{"compound": "Mg4 O5 Zn1", "space_group": "I4/mmm", "method": "a calculation of effective masses (r2SCAN on HSE06's structure, without spin-orbit coupling)", "remark": "or more", "largest principal effective mass of holes [m_0]": 50}
{"compound": "LaAcAl2O6", "space_group": "P4/mmm", "method": "HSE", "calculated electronic band gap [eV]": 5.21}
{"compound": "Ba1 Ge1 Hg1", "space_group": "P-6m2", "method": "r2SCAN, from the optical spectrum", "intraband plasma frequency [eV]": 1.55}
{"compound": "Ge3 V1 Y1", "space_group": "P63/mmc", "method": "GGA-PBE", "V/N [Å³/atom]": 18.5}